Formula; Symmetry; System; Method; Remark; Result
excess Ga atom in non-crystalline Ta50C25N25; -; seeded in the largest open-volume sites and relaxed, site-averaged; DFT (r2SCAN); a learned potential made the glass; "Bader charge of Ga (at the easiest hop's saddle) 0.12 e; Bader volume of Ga (at the easiest hop's saddle) 14.9 Å³; magnetic moment of Ga (at the easiest hop's saddle) 0 μB; distance from Ga to its nearest atom (at the easiest hop's saddle) 2.12 Å"
bare In0.5Ga0.5As(110); -; "surface Ga atom (bonded to 3 As, and to O of the adsorbate; 0.6 Å below the adsorbate-free surface's top heavy atom) beside intact adsorbed H2O2, coverage 0.69 per nm²"; r2SCAN on r2SCAN+rVV10 geometries; "the alloy is an ordered stand-in; at best metastable, as a reacted form is lower"; "Bader charge of Ga (ground state) 0.82 e; Bader charge of Ga (with the core hole, counting its charge) 0.77 e"
excess Ga atom in non-crystalline WSi2; -; seeded in the largest open-volume sites and relaxed, site-averaged; DFT (r2SCAN); a learned potential made the glass; "Bader charge of Ga (at rest) 0.20 e; Bader volume of Ga (at rest) 13.9 Å³; magnetic moment of Ga (at rest) 0 μB; distance from Ga to its nearest atom (at rest) 2.50 Å"
gallium phosphide (GaP); -; complex of a Si-on-Ga substitution and a vacant P site (SiGa–VP), charge 0, atom: Ga with 3 P at 2.40 to 2.55 Å and 1 Ga at 2.77 Å, 1.9 Å from the defect; DFT (r2SCAN); the vacancy's electrons may be shared out unevenly; "Bader charge of Ga (ground state) 0.56 e; change in the Bader charge of Ga (from the perfect crystal) -0.24 e"
an extra Ga atom in amorphous Ta50N32O18; -; relaxed from the largest voids, mean over sites; DFT (r2SCAN); a learned potential made the glass; "Bader charge of Ga (at the easiest hop's saddle) 0.88 e; Bader volume of Ga (at the easiest hop's saddle) 13.7 Å³; magnetic moment of Ga (at the easiest hop's saddle) 0 μB; distance from Ga to its nearest atom (at the easiest hop's saddle) 1.99 Å"
tungsten mononitride (WN); Pm-3m, #221; Ga_i diffusion; DFT (r2SCAN); -; "Bader charge of Ga (in the lowest state) 1.79 e; magnetic moment of Ga (in the lowest state) 0 μB; relaxation volume (in the lowest state) 8.9 Å³; shortest Ga-N distance (in the lowest state) 2.02 Å"
AlTi2N; P63/mmc, #194; Ga interstitial defect (Ga_i); DFT (r2SCAN); -; "Bader charge of Ga -2.54 e; magnetic moment of Ga 0 μB; relaxation volume 10.9 Å³; shortest Ga-Al distance 2.28 Å; shortest Ga-Ti distance 2.76 Å"
titanium carbide (TiC); Fm-3m, #225; Ga-on-C substitution (GaC); DFT (r2SCAN); -; "Bader charge of Ga -0.52 e; magnetic moment of Ga 0 μB; relaxation volume 11.8 Å³; shortest Ga-Ti distance 2.38 Å; shortest Ga-C distance 3.07 Å"
gallium arsenide (GaAs); -; complex of a Mg-on-Ga substitution and a N-on-As substitution (MgGa–NAs), charge -1, atom: Ga with 1 N at 2.02 Å and 3 As at 2.48 to 2.53 Å, 2.0 Å from the defect; DFT (r2SCAN); -; "Bader charge of Ga (ground state) 0.88 e; change in the Bader charge of Ga (from the perfect crystal) 0.21 e"
one Ga atom on suspended single-layer 1T-HfSe2 with a closest-spaced pair of V_Se, one per face; -; adsorbed state, relaxed; r2SCAN+rVV10; -; "Bader charge of Ga -0.25 e; shortest Ga-Se distance 2.63 Å; shortest Ga-Hf distance 2.71 Å"
excess Ga atom in non-crystalline Al3O3N; -; total charge +1, sample mean over the set of cells; DFT (r2SCAN); a learned potential made the glass; "Bader charge of Ga (at the transition state of migration) 0.53 e; net spin moment (at the transition state of migration) 0.0 μB; distance from Ga to its nearest atom (at the transition state of migration) 1.84 Å; strain energy of the glass (at the transition state of migration) 5.00 eV"
trinickel silicide (Ni3Si); Pm-3m, #221; vacancy-mediated migration of Ga, on the Ni sublattice, in a pair with one Ni vacancy; DFT (r2SCAN); -; "Bader charge of Ga (in the lowest state) 0.39 e; magnetic moment of Ga (in the lowest state) 0 μB; relaxation volume (in the lowest state) 0.7 Å³; shortest Ga-Ni distance (in the lowest state) 2.37 Å; shortest Ga-Si distance (in the lowest state) 2.57 Å"
β-gallium oxide; -; complex of a Ca-on-Ga substitution and a vacant O site (CaGa–VO), charge state +1, at the 4-fold O-coordinated Ga site (Ga–O 1.84–1.87 Å), the 3-fold Ga-coordinated O site (1.84–1.94 Å) and the 6-fold O-coordinated Ga site (1.94–2.07 Å); DFT (r2SCAN); -; "Bader charge of Ga (one atom 3.2 Å from the defect's centre) 1.92 e; Bader charge of O (one atom 3.5 Å from the defect's centre) -1.31 e; Bader charge of O (one atom 3.7 Å from the defect's centre) -1.33 e; Bader charge of O (mean over 2 atoms 3.8 Å from the defect's centre) -1.32 e; Bader charge of O (one atom 3.9 Å from the defect's centre) -1.31 e; Bader charge of O (one atom 4.2 Å from the defect's centre) -1.31 e"
bare GaN(10-10); -; "surface Ga atom (bonded to 3 N, and to Cl of the adsorbate; 0.2 Å below the adsorbate-free surface's top heavy atom; one of 3 alike) beside reacted Si2Cl6 (split into Cl4Si2 (on Ga and N) and 2 × Cl (on Ga)), coverage 1.01 per nm²"; r2SCAN on r2SCAN+rVV10 geometries; other products may be lower; "Bader charge of Ga (ground state) 1.56 e; Bader charge of Ga (with the core hole, counting its charge) 1.85 e; range of the initial-state Ga 2p3/2 shifts over the like atoms (highest less lowest) 0.70 eV"
Al3Ru2; I4/mmm, #139; Ga-on-Al substitution (GaAl), most favorable crystallographically distinct site; DFT (r2SCAN); -; "Bader charge of Ga 0.03 e; magnetic moment of Ga 0 μB; relaxation volume 0.2 Å³; shortest Ga-Ru distance 2.53 Å; shortest Ga-Al distance 2.67 Å"
bare C54-phase TiSi2(001); -; Ga atom (bonded to Si of the surface) of reacted GaCl3 (split into Ga (on Si) and 3 × Cl (on Ti)), θ = 0.64 nm⁻²; r2SCAN on r2SCAN+rVV10 geometries; "the thin slab distorts; the surface is metastable, as it has a lower form; other products may be lower"; "Bader charge of Ga (ground state) 0.60 e; Bader charge of Ga (with the core hole, counting its charge) 0.68 e; adsorbate's gain of Bader electrons with the core hole (which overstates the charge transfer) 0.88"